Calculated properties

* MgCa₂Ba (#123), (110) surface, slab thickness = 11.1 Å: MS-PBEl density of electronic states g(E) within roughly 0.2 eV on either side of the Fermi level 1.349 states/eV per atom
* AlGaPd₆Ba₂ (#148), (112̄0) surface, slab thickness = 13.3 Å: HISS density of electronic states g(E) within roughly 0.2 eV on either side of the Fermi level 0.296 states/eV per atom
* AlCu₂ (#164), (101̄0) surface, slab thickness = 7.1 Å: HSE06 hybrid DFT (remark: doubtful: the cells may differ in a second way, such as a distortion that only some of them made, so their differences needn't come from the stated change) density of electronic states g(E) within roughly 0.2 eV on either side of the Fermi level 0.239 states/eV per atom
* Fe₂La₂P₂N (#12), (110) surface, slab thickness = 3.5 Å: r²SCAN+rVV10 density of electronic states g(E) within roughly 0.2 eV on either side of the Fermi level 0.669 states/eV per atom
* NbTaC₂ (#141): DFT (PBEsol) density of electronic states g(E) within roughly 0.2 eV on either side of the Fermi level 0.339 states/eV per atom
* Ni₂TiHf (#11), (100) surface, slab thickness = 4.7 Å: DFT (PBEsol) (remark: doubtful) density of electronic states g(E) within roughly 0.2 eV on either side of the Fermi level 1.030 states/eV per atom
* FeNb₅ (#65), (100) surface, slab thickness = 9.1 Å: DFT (PBEsol) density of electronic states g(E) within roughly 0.2 eV on either side of the Fermi level 1.107 states/eV per atom, spin polarization around the Fermi energy -0.91 %, largest single-site spin moment (m_max) 0.935 Bohr magnetons
* GaAg₂PdY₄ (#166), (101̄0) surface, slab thickness = 4.3 Å: HSE06 hybrid DFT density of electronic states g(E) within roughly 0.2 eV on either side of the Fermi level 0.803 states/eV per atom
* Co₄WTa (#186), (101̄0) surface, slab thickness = 8.1 Å: r²SCAN+rVV10 density of electronic states g(E) within roughly 0.2 eV on either side of the Fermi level 1.331 states/eV per atom
* PtRu₄Sc₅ (#123), (101) surface, slab thickness = 9.4 Å: r2SCAN meta-GGA density of electronic states g(E) within roughly 0.2 eV on either side of the Fermi level 0.763 states/eV per atom
* RuTaZr, (110)-oriented slab, thickness ~11 Å, Rh replacing the outermost Ru atoms: DFT (PBEsol) density of electronic states g(E) within roughly 0.2 eV on either side of the Fermi level 0.871 states/eV per atom
* Ni₃Ti (#139), (100) surface, slab thickness = 7.1 Å: AM05 density of electronic states g(E) within roughly 0.2 eV on either side of the Fermi level 0.929 states/eV per atom